Calculated properties

Task: estimate the revPBE result for HfNi4Y (F-43m) (remark: doubtful: it includes the strain energy of another functional's geometry).
Answer: mixing energy relative to HfNi2 and YNi2 in the Fd-3m structure 47.36 meV per atom